Calculated properties

formula  symmetry  case  theory  result  experiment
monoclinic ordered ScTa0.5Nb0.5O4  P2, No. 3  neutral Nb self-interstitial, 24 atoms/cell  HSEsol  calculated widest gap in the density of states around E_F 2.592 eV; calculated energy of the lowest unoccupied state relative to the highest occupied state 0.860 eV; net spin magnetic moment per cell 1 μB; largest local spin magnetic moment μ_spin 1.149 μB  -
monoclinic Cs2PuO2Cl4 (001)  C2/m, No. 12  11.8 Å thick  DFT-PBEsol  EA 5.4 eV  -
hexagonal Zr10Ga3Bi3  P-62m, No. 189  neutral Bi vacancy, 32-atom supercell, referenced to the pure elements  DFT-PBEsol  E_form 3.2 eV  -
tetragonal Sc2TiZn3  P4/mmm, No. 123  -  DFT-r2SCAN  volume 17 Å³ per atom  -
monoclinic Bi2O2Se (001)  C2/c, No. 15  8.6 Å thick  DFT-r2SCAN  valence band maximum below the vacuum level 6.0 eV  Bi2O2Se (I4/mmm): ionisation energy = 5.1 eV (n-type, valence band level)
Sr2RuH6  Fm-3m  (110) surface, 10.6 Å film  HISS  calculated minimum direct band gap 3.508 eV  -
tetragonal BaZn3Ga4  P4/mmm, No. 123  neutral Ga vacancy, 32-atom supercell, referenced to the pure elements  PET-MAD-S 1.6 (machine-learned potential)  E_form 1.1 eV  -
trigonal ordered In0.5Ga0.5S0.5Se0.5  P3m1, No. 156  nanosheet, 1-layer  DFT (LDA)  EA 4.9 eV  -
Ta2Mo  I4/mmm  (110) surface, 6.8 Å film  DFT (LDA)  electronic DOS in a window of about ±0.2 eV centered on the Fermi energy 1.079 states/eV per atom  -
rhombohedral V2Pd2C (10-11)  R-3m, No. 166  7.3 Å thick  DFT-r2SCAN  WF 4.3 eV  -
rhombohedral Fe3GaAl  R-3m, No. 166  -  PBEsol+DMFT  largest long-lived d-shell local moment in the paramagnetic state 1.213 μB; largest equal-time local magnetic moment of any d shell 2.057 μB; quasi-particle mass in units of the bare band mass 2.991  -
monoclinic ordered ZnGeP1.5As0.5  C2, No. 5  -  SevenNet-l3i5+D3(BJ) (machine-learned potential)  heat of formation -0.2 eV atom⁻¹  -